Simulation summary

crystal; case; functional; remark; result
reaction Ru(acac)2(CO)2(g) + 2 BH3(g) → Ru(s) + 2 BH2OC(CH3)(CHC(CH3)(O))(g) + 1/3 CHCCHCO(g) + 2/3 HCHO(g) + 1/2 O2(g); acac: acetylacetonate; ωB97M-V with measured sublimation enthalpies; this method missed its lab check; reaction enthalpy at 298 K -0.64 eV
iridium (100) surface with adsorbed HCOO; periodic surface cell of 1.19 square nanometres; r2SCAN+rVV10//rev-vdW-DF2; -; "mean formation energy per adsorbate (8.4 per nm², against H2O(g), CH4(g) and H2(g)) 1.51 eV; mean formation energy per adsorbate (10.1 per nm², against H2O(g), CH4(g) and H2(g)) 1.99 eV"
ZrO2:Ba (Pca2₁, 6.25% cation-site substitution, 3.12% of O sites vacant for charge balance); εxx = εyy = 0% referred to the polar phase's (111) plane, this phase's own lowest-energy orientation, one SQS realization, Zr30Ba2O62; r2SCAN+rVV10; -; "effective coordination number of Ba 6.8; mean bond length of Ba 2.611 Å; effective coordination number of Zr 6.5; mean bond length of Zr 2.139 Å; effective coordination number of O 3.2; mean bond length of O 2.140 Å"
N2H4* → 2 NH2* on (CH3)3CN-precovered Mo(321) (3.0 (CH3)3CN/nm²); periodic surface cell of 1.67 square nanometres; r2SCAN+rVV10//rev-vdW-DF2; "the same calculation in rev-vdW-DF2 missed its lab check on clean surfaces' barriers; the layer has a lower arrangement that the search missed; the layer rearranges into a higher form than its reference, and a lower one may exist; the search may have missed a lower arrangement of the layer; any barrier to entering the layer is left out"; energy of the transition state relative to the gas-phase reactant -1.50 eV